Calculated properties

1. lone Zr adatom at a square-microfaceted A step on Cu(111): transition-state theory on PBEsol with r²SCAN+rVV10's prefactor (remark: the same calculation in r2SCAN+rVV10 missed its lab check on barriers; the adatom is metastable, as it's lower once it enters or rearranges the surface; only a scale, as the barrier is under 3 kT) intralayer hop rate per path on the terrace, 25 °C 2.6e+11 s⁻¹, intralayer hop rate per path on the terrace, 100 °C 3.7e+11 s⁻¹, intralayer hop rate per path on the terrace, 250 °C 5.7e+11 s⁻¹, intralayer hop rate per path on the terrace, 400 °C 7.3e+11 s⁻¹
2. indium gallium zinc oxide [R3m], hafnium substitutional on indium, ordered structure, +1 charge state: r²SCAN + T-matrix (remark: not checked against measurements; the defect's scattering is probably a little low; a charged defect's resonance can depend on the cell's size; the real, disordered material conducts heat much less well) first (lowest) phonon-scattering resonance frequency, from phase shifts, whether sharp or broad 1.4 THz
3. gas-phase dissociative electron attachment e⁻ + IrCp(vtms) → Ir(vtms)⁻ + Cp, vtms: vinyltrimethylsilane: B2GP-PLYP-D3(BJ)//ωB97X-D3(BJ) (remark: not checked against measurements) thermochemical threshold Eth(0 K) 3.39 eV
4. bare Ta(110), surface Ta atom (bonded to 10 Ta, and to Si of the adsorbate; 0.1 Å above the adsorbate-free surface's top heavy atom) beside reacted SiH3(NiPr2) (split into C6H14NSi (on Ta) and 3 × H (on Ta)), coverage 0.81 per nm²: RPBE ΔSCF on r²SCAN+rVV10 geometries (remark: its lab check passed, but had no case like this; other products may be lower) Ta 4f7/2 BE (vs. EF, one-point calibration to experiment) 22.04 eV, XPS chemical shift of Ta 4f7/2 from the substrate component 0.47 eV
5. the reaction SiH3Cl* → SiH3* + Cl* on Si-terminated tetragonal MoSi2(112) precovered with 16.9 F per nm², 1.24 nm² cell: harmonic transition-state theory on RPBE//rev-vdW-DF2 (remark: the surface itself rearranges; the layer rearranges into a higher form than its reference, and a lower one may exist; the layer has a lower arrangement that the search missed; may include a further rebuilding of the surface) log10(k_rev/s⁻¹) at 300 °C, per site at unit coverages -0.3
6. β-Si3N4(0001) (OH: 6.0 nm⁻², NH: 6.0 nm⁻²), band of the N-H stretch of hydrogen-bonded NH bonded to two Si (one mode per cell) at the reacting site after the step O-H* + Hf(NMe2)4 → O-Hf(NMe2)3* + HNMe2, 1.5 nm² supercell: rev-vdW-DF2 (remark: such values missed their lab check in r2SCAN+rVV10; the product may have lower forms) harmonic frequency 3412 1/cm
7. Si(111), with one H on each top Si atom, ordered monolayer of the alkene C13H27N (Si-H* + R-CH=CH2 → Si-CH2CH2R*, R = 11-aminoundecyl), 3.91 molecules per nm², 2 per cell: BEEF-vdW on rev-vdW-DF2 geometries (remark: this kind of calculation missed its lab check; such changes were mostly too negative) vacuum level shift ΔE_vac on coating, excluding band bending -1.49 eV
8. GeSe in the amorphous state, reaction Ge-Ge + HF → Ge-F + H-Ge of one molecule with one Ge-Ge bond, at one 2.62 Å bond picked for a low transition state, with the attacked Ge bonded to 2 Se and 2 Ge, and the leaving Ge to 1 Se and 2 Ge at angles of 81° and 101° to the bond, with the molecule beside it, before it reacts: r²SCAN+rVV10 (remark: a learned potential made the glass) net Bader charge of the germanium atom under attack 0.59 e, Bader charge on the leaving Ge atom 0.50 e, Bader charge on the F atom of the molecule -0.81 e, Bader charge on the transferred H atom 0.63 e
9. non-crystalline In-Zn oxide of metal composition In:Zn = 1:2, In atom (bonded to 6 O; 3.96 Å from the defect) at an O vacancy holding one H (charge +1; as H on metal; the missing O was bonded to 2 In and 2 Zn; nearest metals Zn at 1.9 Å, In at 2.3 Å, Zn at 2.6 Å, In at 2.7 Å and Zn at 3.1 Å): HSE06 on r²SCAN geometries (remark: such values missed their lab check, which had only other elements; a learned potential made the glass) ¹¹⁵In nuclear quadrupole coupling constant (C_Q) -170 MHz
10. reaction Ni(tmeda)Cl2* → NiCl2* + tmeda* on Ni/Si-terminated NiSi(111) precovered with 2.6 N(CH3)2 per nm², 1.54 nm² cell, tmeda: tetramethylethylenediamine: rev-vdW-DF2 (remark: this method missed its lab check on clean surfaces' barriers; an adsorbed state may be short-lived; the path may rise further; only an estimate, as no saddle converged) transition-state energy relative to the adsorbed reactant 0.12 eV
11. H2O2 on PF3/Rh(111) at a precoverage of 3.0 PF3/nm², 1.01 nm² surface supercell: RPBE//rev-vdW-DF2 (remark: the same calculation in rev-vdW-DF2 missed its lab check on clean surfaces) adsorption energy ΔE_ads (exothermic negative) -0.05 eV
12. Ti [P63/mmc], free-standing 0.23 nm thick (0001) film, 1 atomic layer: PBEsol on rescaled r²SCAN geometries (remark: not checked against measurements) energy per atom relative to the bulk crystal at 0 K 2.191 eV atom⁻¹, energy relative to bulk, normalised to the nominal surface area (T = 0 K) 2.41 J/m2